Calculated properties

According to r²SCAN+rVV10, La₄SnBi₂ (space group I-42d) (remark: 30% if the elements aren't told apart) has a largest {hkl} Wulff area fraction of 18 %.

At the DFT-r2SCAN level, Fe₅Ni₇ (space group C2/m) (remark: 55% if the elements aren't told apart) shows a largest {hkl} Wulff area fraction of 29 %.